{"compound": "TiAl3", "space_group": "Cmmm", "method": "revTPSS", "near-Fermi-level density of states (DOS, window half-width ≈ 0.4 eV) [states/eV per atom]": 0.557}
{"compound": "(1 1 0)-oriented HfTaSi surface", "space_group": "Fmmm", "system": "4.5 Å film", "method": "LDA", "near-Fermi-level density of states (DOS, window half-width ≈ 0.2 eV) [states/eV per atom]": 0.738}